Calculated properties

Formula	Case	Theory	Remark	Solute segregation energy, referenced to a substitutional site in bulk CuAl$_{2}$ (negative values favour segregation) [eV]
Cu substituting for Al at the Σ5 (310)[001] symmetric tilt grain boundary in θ-CuAl2	substituting for Al 1.7 Å from the boundary plane, one antisite atom per 0.91 nm²	r²SCAN	not checked against measurements	-0.16
Al substituting for Cu at the coincidence interface of Al-terminated θ-CuAl2(001) with Ti(0001)	substituting on the most compressed Cu site, one antisite atom per 1.08 nm², matched at 3:15 surface cells, rotated by 15°, Ti strained by 0.1% and -3.6%	r²SCAN	not checked against measurements; an idealized interface, with no sites tried inside the Ti; the partner has distorted; the host has moments that may be an artifact; the interface was relaxed in a higher electronic state; the antisite atom relaxes over 1 Å off that site	-0.60
Al substituting for Cu at the metastable form of the coincidence interface of Al-terminated θ-CuAl2(001) with Ta-terminated WC-type TaN(0001)	substituting on the most open Cu site, one antisite atom per 1.08 nm², matched at 3:15 surface cells, rotated by 15°, TaN strained by 0.1% and -3.7%	r²SCAN	not checked against measurements; an idealized interface, with no sites tried inside the TaN; the clean interface may be only metastable	-1.08
Al substituting for Cu at the coincidence interface of Al-terminated θ-CuAl2(001) with O-terminated α-quartz SiO2(0001)	substituting on the most open Cu site, one antisite atom per 1.08 nm², matched at 3:5 surface cells, rotated by 15°, SiO2 strained by 3.5% and -0.4%	r²SCAN	not checked against measurements; an idealized interface, with no sites tried inside the SiO2; the partner has distorted	-0.23